Calculated properties

Within HSE03, tetragonal TaTiNb₄Si₄ (P4/m) is found to have a density of states within about 0.2 eV of the Fermi level of 0.435 states/eV per atom.

Within WC, monoclinic Nb₅Hf (C2/m) (-1.5% strain applied along the [100] axis) is found to have a density of states within about 0.2 eV of the Fermi level of 1.476 states/eV per atom.

Within DFT (PBEsol), L12 PtAu₃ (Pm3̄m) is found to have a density of states within about 0.2 eV of the Fermi level of 0.487 states/eV per atom, a mean Fermi velocity of 6.792 10⁵ m/s, a Drude plasma energy (mean over directions) of 6.930 eV and a resistivity times mean free path, ρλ (mean over directions) of 9.494 10⁻¹⁶ Ω m².

orthorhombic NbCu₅ (Cmmm) was studied in r2SCAN meta-GGA, where its density of states within about 0.2 eV of the Fermi level equals 0.369 states/eV per atom.

Within r2SCAN meta-GGA, hexagonal Ag₃In (P6₃/mmc) is found to have a density of states within about 0.2 eV of the Fermi level of 0.295 states/eV per atom.

rhombohedral TiNb₂AlC₃ (R3m) was studied in HSE06 hybrid DFT, where its density of states within about 0.2 eV of the Fermi level equals 0.597 states/eV per atom.

V5Pb (Cmmm) was studied in r2SCAN meta-GGA, where its density of states within about 0.2 eV of the Fermi level equals 0.857 states/eV per atom.

monoclinic ordered Y₂As₀.₅Sb₀.₅Bi (P2/m) was studied in DFT-LDA, where its density of states within about 0.2 eV of the Fermi level equals 0.151 states/eV per atom.

Within DFT-LDA, hexagonal Nb₄AlSnC₂ (P6̄m2) is found to have a density of states within about 0.2 eV of the Fermi level of 0.431 states/eV per atom.

Within optB86b-vdW, orthorhombic NbTi₂CN₂ (Amm2) is found to have a density of states within about 0.2 eV of the Fermi level of 0.706 states/eV per atom.

Pt5Pd (P4/mmm) was studied in DFT (PBEsol), where its density of states within about 0.2 eV of the Fermi level equals 1.767 states/eV per atom, its Drude plasma energy (mean over directions) equals 7.675 eV, its Drude plasma energy (in the basal plane) equals 7.901 eV, its Drude plasma energy (along c) equals 7.203 eV, its resistivity times mean free path, ρλ (mean over directions) equals 4.116 10⁻¹⁶ Ω m² and its resistivity times mean free path, ρλ (in the basal plane) equals 3.820 10⁻¹⁶ Ω m².

Within r²SCAN-L, trigonal AgCuAl (P3̄m1) is found to have a density of states within about 0.2 eV of the Fermi level of 0.224 states/eV per atom.